DFT results

r2SCAN gives Ni6In2N (P4/mmm) a unscreened plasma energy of free electrons of 2.89 eV, a least unscreened plasma energy over polarisations of 2.24 eV, a lowest plasmon of 14.57 eV, a plasmonic quality −ε1/ε2 at 633 nm of 0.03, a sunlight absorbed by an opaque piece of 45 % and a daylight through a 10 nm film of 34 %.

r2SCAN gives anhydrous carnotite (KUVO6) a nearest neighbours (V–O) of 1.61 Å, a nearest neighbours (U–O) of 1.80 Å and a nearest neighbours (K–O) of 2.77 Å.

r2SCAN gives Zr6ON2 (Pnnm) a unscreened plasma energy of free electrons of 2.28 eV, a least unscreened plasma energy over polarisations of 1.86 eV, a sunlight absorbed by an opaque piece of 49 %, a daylight through a 10 nm film of 31 % and a mean interband ε2 from 800 to 2500 nm of 28.

r2SCAN predicts that Y2Co2B2C (C2/m) has a volume of 13.1 Å³ per atom.

r2SCAN gives Ca5PtGe2 (I4/mcm) a plasma frequency of 1.66 eV, a rms Fermi velocity of 3.07 ×10⁵ m/s, a resistivity times mean free path of 57.5 ×10⁻¹⁶ Ω m², a lowest plasma frequency of 1.63 eV, a highest plasma frequency of 1.70 eV and a resistivity times mean free path along best axis of 54.8 ×10⁻¹⁶ Ω m².

r²SCAN+rVV10 gives Ba2BePuS5 (Cmc21) an electron density of states mass of 6.9 m_e, an effective density of conduction states at 300 K of 4.6e+20 per cm³, a distance to the next conduction band of its spin of 0.00 eV, a distance to the conduction bottom of the other spin of 1.35 eV, a hole mass of 2.5 m_e and a hole density of states mass of 2.2 m_e.

r2SCAN gives Ti6NiAl2 (P-62m) an energy of formation of -0.31 eV per atom.

r2SCAN gives Ba2NdRuO6 (Fm-3m) a distance to the next valence band of its spin of 0.25 eV.

r²SCAN+rVV10 predicts that BaAu2SiTe4 (I222) has an elastic constant (C11) of 73.2 GPa, an elastic constant (C12) of 29.8 GPa, an elastic constant (C13) of 17.4 GPa, an elastic constant (C22) of 30.5 GPa, an elastic constant (C23) of 20.7 GPa and an elastic constant (C33) of 34.3 GPa.

r2SCAN gives HfPd4Au3 (I4/mmm) a calculated band gap of 0.00 eV.

r2SCAN gives Ti2Ta2VB6 (Cmmm) a unscreened plasma energy of free electrons of 3.50 eV, a least unscreened plasma energy over polarisations of 2.57 eV, a lowest plasmon of 22.76 eV, a sunlight absorbed by an opaque piece of 45 %, a daylight through a 10 nm film of 27 % and a width of hyperbolic range of 0.00 eV.

r2SCAN predicts that the 119Sn Mössbauer spectrum of FeSn4 (P4/mmm) has an isomer shift against CaSnO3 or SnO2 (Sn) of 2.21 mm/s, a quadrupole splitting (Sn) of 0.55 mm/s, a field gradient Vzz (Sn) of -6.42 ×10²¹ V/m² and a field gradient's asymmetry (Sn) of 0.45.

r2SCAN predicts that Mg2Au (P-62m) has an elastic constant (C11) of 105 GPa, an elastic constant (C12) of 51.0 GPa, an elastic constant (C13) of 63.6 GPa, an elastic constant (C33) of 65.0 GPa and an elastic constant (C44) of 45.2 GPa.

r2SCAN predicts that SrAlGe (P63/mmc) has a nearest neighbours (Al–Ge) of 2.51 Å, a nearest neighbours (Sr–Al) of 3.29 Å and a nearest neighbours (Sr–Ge) of 3.31 Å.

r²SCAN+rVV10 predicts that CsCuRhBr6 (C2) has an electron mass (at 12° from the normal to the bc plane) of 6.1 m_e, an electron mass (at 12° from c) of 9.9 m_e and an electron mass (along b) of 18 m_e.

r2SCAN predicts that ZrRhZn4 (F-43m) has a colour CIELAB (L*) of 78, a colour CIELAB (a*) of 3, a colour CIELAB (b*) of 2 and a colour CIELAB (C*) of 3.

r²SCAN+rVV10 gives NaCaScBr6 (P-31c) a mean Bader charge (Na) of 0.88 e, a mean Bader charge (Ca) of 1.56 e, a mean Bader charge (Sc) of 1.94 e and a mean Bader charge (Br) of -0.73 e.

r²SCAN+rVV10 gives Y3SbP (Pnma) a resistivity times mean free path along worst axis of 73.8 ×10⁻¹⁶ Ω m² and a spin polarisation of current of -1 %.

HSE06 predicts that Cs6PbF8 (R-3) has a calculated least direct gap of 6.21 eV, a calculated band gap with spin-orbit coupling of 5.72 eV and a calculated least direct gap with spin-orbit coupling of 5.73 eV.

HSE06 predicts that RbReO2F4 (P-421m) has a calculated band gap of 5.09 eV.

r²SCAN+rVV10 gives barium arsenide (Ba3As2) (I-42d) a mean Bader charge (Ba) of 1.24 e and a mean Bader charge (As) of -1.86 e.

r2SCAN predicts that MgPd5As (P4/mmm) has an interband ε2 (3 eV) of 11 and an interband ε2 (5 eV) of 4.5.

r²SCAN+rVV10 predicts that C11H11NO5Zn (P-1) has an electron mass (at 17° from a) of 14 m_e and an electron mass (at 20° from [1−11]) of 20 m_e.

r²SCAN shifted to the HSE06 gap predicts that Na2HAt (P4/nmm) has an onset of direct absorption at 1 per μm of 4.00 eV, a calculated onset above band gap of 0.03 eV, an onset of direct absorption at 10 per μm of 4.57 eV, a direct absorption at 589 nm of 0.00 per μm and an efficiency of an ideal solar cell 0.5 μm thick by direct absorption of 0.0 %.